First-principles data

GdNaSe2 in R-3m, -2.4% biaxial strain in the (0001) plane, other dimensions held
functional: r2SCAN
highest spin moment of any atom: 7.017 Bohr magnetons
strain energy per atom: 11.38 meV per atom
⟨σ∥⟩ (tension positive): -3.063 GPa

MnLiCl6 in C2/m, on the lattice of LiTcCl6
functional: r2SCAN+rVV10
highest spin moment of any atom: 2.946 Bohr magnetons

Mn2HgCdTe4 in P3m1
functional: r2SCAN
remark: not the ground state
highest spin moment of any atom: 4.615 Bohr magnetons

NaMoIn2F6 in Fm-3m
functional: optB86b-vdW
highest spin moment of any atom: 2.577 Bohr magnetons

Co3HoB2 in P6/mmm, +3% uniaxial strain along [11-20]
functional: PBEsol+SOC
highest spin moment of any atom: 3.565 Bohr magnetons
lab value: unstrained Co3HoB2 (phase not stated): ordered moment 5.08 μB (for Ho, 4.5 K, neutron diffraction)

InMn2AgTe4 in I-42m, -1.5% biaxial strain in the (001) plane
functional: MS0
highest spin moment of any atom: 4.329 Bohr magnetons
strain energy per atom: 2.156 meV per atom
⟨σ∥⟩ (tension positive): -0.545 GPa

CaCrOSe in Pmn21
functional: HSE06
remark: doubtful: it relaxed to a cell whose proportions differ from the given one's by over 8%
highest spin moment of any atom: 3.034 Bohr magnetons

Co2BaF6 in P-31m
functional: LDA+U
highest spin moment of any atom: 2.713 Bohr magnetons

Mg2Sc2MoWO8 in C2/m
functional: vdW-DF2
remark: not the ground state; doubtful: the run may have ended in a false, metastable or unconverged electronic or spin state
highest spin moment of any atom: 0.034 Bohr magnetons

GdBr2I in Cmcm
functional: r2SCAN
highest spin moment of any atom: 7.006 Bohr magnetons

VSc3O4Cl4 in Fmm2
functional: r2SCAN0
highest spin moment of any atom: 1.673 Bohr magnetons

Mn2SrBa2O8 in R-3m, +0.75% biaxial strain in the (0001) plane
functional: HSE12
highest spin moment of any atom: 1.665 Bohr magnetons
strain energy per atom: 0.696 meV per atom
⟨σ∥⟩ (tension positive): 0.978 GPa

VNaI3 in P63/mmc
functional: PBEsol+SOC
remark: not the ground state
highest spin moment of any atom: 2.607 Bohr magnetons
largest orbital moment magnitude on any atom: 0.027 Bohr magnetons

NiMgO2 in Pmmm
functional: HSE06
highest spin moment of any atom: 1.689 Bohr magnetons

Cu3BaO4 in Cmmm, +4.5% uniaxial strain along [001]
functional: HSE06
remark: doubtful
highest spin moment of any atom: 0.645 Bohr magnetons

EuC2 in I4/mmm
functional: HSE06
highest spin moment of any atom: 6.867 Bohr magnetons